Calculated properties

[DFT-r2SCAN] amorphous oxide of Ga and Zn in the atomic ratio 1:5, Zn atom (neighbours O at 1.93, 1.97 and 2.04 Å; nearest metal Zn at 2.75 Å; 2.04 Å from the defect) at an O vacancy holding one H (charge 0; as H on metal; the missing O was bonded to 4 Zn; nearest metals Zn at 2.0 Å, Zn at 2.0 Å, Zn at 2.1 Å, Zn at 2.3 Å and Zn at 3.5 Å) (remark: a learned potential made the glass; it may ionize in a larger cell; this form is never the stable one in HSE06): net s spin on the atom (in its PAW sphere) = 0.065 electrons, net p spin on the atom (in its PAW sphere) = 0.056 electrons, net d spin on the atom (in its PAW sphere) = 0.008 electrons
[DFT-r2SCAN] monoclinic hafnium(IV) oxide (space group P21/c, #14), complex of Ta on the Hf site and Sr on the Hf site (TaHf–SrHf), in its lowest form at each charge (remark: not checked against measurements): relaxation volume (charge 0) = 9.9 Å³
[HSE06-D3(BJ)//r2SCAN+rVV10] fluorinated wurtzite ZnO(10-10) with 11.9 F/nm², ligand transfer F* + CF3COOH → CF3COO* + HF, which hands CF3COO to a top Zn atom (originally bonded to 4 F and 1 O), 1.34 nm² cell (remark: not checked against measurements; the surface is metastable, as it has a lower form): adsorption energy before reaction (negative if bound) = -0.89 eV, reaction energy (from the separated reactants to the adsorbed products, before desorption) = -0.53 eV, reaction energy (from the separated reactants to the separated products, in the surface's lowest form found) = -0.25 eV
[PBE0-D3(BJ)/SMD//B3LYP-D4] the aqueous cleavage of the Hf-O bond of Hf(OH)3-OHf(OH)3 (a cluster model of HfO2) by H3PO4, 2 further explicit waters, etchant at 1 mol/L, a path on which the metal first binds the new group (remark: this method missed its lab check; in ωB97M-V/SMD it lies below a neighboring minimum, so is no barrier from that side; includes the metal's uptake of water; the metal may hold too few waters; forms with a further bridge, which can be much lower, were left out): Gibbs energy of the second transition state relative to the separated reactants (H transfer, 25 °C) = -70.9 kJ/mol, Gibbs energy of the fourth transition state relative to the separated reactants (Hf-O forms, 25 °C) = -116.5 kJ/mol
[LAK on r2SCAN geometries] amorphous oxide of In and Ga in the atomic ratio 3:1, nearest metal to an H on metal at interstitial H (charge -1) (remark: such values missed their lab check, which had only other elements; a learned potential made the glass; some sites may ionize in a larger cell; some sites aren't minima in HSE06; some sites include a lasting rearrangement of the glass; most sites probably have a lower form): size of the quadrupole coupling C_Q of ¹¹⁵In (mean over 26 sites where that is In) = 240 MHz, size of the quadrupole coupling C_Q of ¹¹⁵In (lowest of 26 sites where that is In) = 87 MHz, size of the quadrupole coupling C_Q of ¹¹⁵In (highest of 26 sites where that is In) = 526 MHz, scatter (1σ) of the size of the quadrupole coupling C_Q of ¹¹⁵In (over 26 sites where that is In) = 92 MHz, size of the quadrupole coupling C_Q of ¹¹⁵In (mean over the 10 sites where it's bonded to 4 O and 1 H) = 298 MHz, size of the quadrupole coupling C_Q of ¹¹⁵In (mean over the 14 sites where it's bonded to 5 O and 1 H) = 202 MHz
[HSE06-D3//r2SCAN+rVV10] WCl5 adsorbed on GaN(0001), with OH on three in four of the top Ga atoms and H2O on the rest, coverage 0.95 per nm², reacted: split into WOCl4 (with O from the surface, unbound) and Cl (on Ga), 1 W-Cl bond opened (remark: not checked against measurements; the slab has an unscreened polarization field; the surface is metastable, as it has a lower form; other products may be lower): reactive adsorption energy from the gas (negative if exothermic) = -2.50 eV
[r2SCAN+rVV10] hydroxylated (0001) surface of α-Al2O3 at a bridging OH coverage of 15.3 nm⁻², gain peak (mostly the antisymmetric C-H stretch of CH2 bonded to two C) in the infrared difference spectrum (after less before, reacting groups only, field normal to the surface, 20 cm-1 line width) of the step O-H* + Ru(EtCp)2 → O-Ru(EtCp)* + EtCpH, 1.4 nm² cell (remark: not checked against measurements; the product may have lower forms): infrared intensity gained (per cell, as that of one line of the same height) = 17 km/mol
[DFT-HSE06] hafnon (hafnium(IV) silicate), Pt on the Hf site (PtHf), with the pure elements as reservoirs (remark: a hybrid suits this metal reservoir poorly; not checked against measurements): formation energy with Fermi level in mid gap = 12.21 eV, most stable charge with Fermi level in mid gap = -1 e, formation energy with Fermi level at valence band top (charge +2) = 12.09 eV, formation energy with Fermi level at valence band top (charge +1) = 12.27 eV, formation energy with Fermi level at valence band top (charge 0) = 12.97 eV, formation energy with Fermi level at valence band top (charge -1) = 15.84 eV
[r2SCAN+rVV10//rev-vdW-DF2] Ti(C6H6)2 adsorbed on Si-terminated C54-TiSi2(111) precovered with 5.5 I per nm², 1.82 nm² cell (remark: the same calculation in rev-vdW-DF2 missed its lab check on clean surfaces; it binds differently on the clean surface): change in adsorption energy from the clean surface (positive if weaker) = -0.34 eV
[DFT-r2SCAN] cubic aluminium arsenide (space group F-43m, #216), interstitial H at the As core of the 30° Shockley partial, Burgers vector 1/6⟨112⟩, line along ⟨110⟩, glide plane (111), core structure: glide set, with its core atoms paired along the line, one defect per 16.1 Å of line (remark: this method missed its lab check in Si; includes the potential of a charged line, which depends on the cell): binding energy to the dislocation (positive if they attract, Fermi level 0.69 eV above the valence band) = 1.21 eV, binding energy to the dislocation (positive if they attract, Fermi level 1.05 eV above the valence band) = 1.45 eV
[HSE06+D3(BJ)//r2SCAN+rVV10] 2-atom Re cluster on α-cristobalite SiO2(101) at 4.9 F nm⁻², lowest form found, unreacted with the surface (remark: the same calculation in r2SCAN+rVV10 missed its lab check; may include a change of the surface itself; rests on an intact structure that is metastable against reacting with the surface): binding energy per atom against isolated adatoms (positive if bound) = 1.06 eV, energy to detach one atom as an isolated adatom = 2.12 eV, binding energy per atom against free atoms (positive if bound) = 1.40 eV
[RPBE//rev-vdW-DF2] H2O* decomposition to OH* and H* on the (211) face of iridium carrying 1.6 acetylacetonate groups per square nanometer, 1.82 nm² cell, acac: acetylacetonate (remark: not checked against measurements; the layer rearranges into a lower form than its reference; the layer has a lower arrangement that the search missed; the search may have missed a lower arrangement of the layer): reaction energy (each species adsorbed separately) = -0.50 eV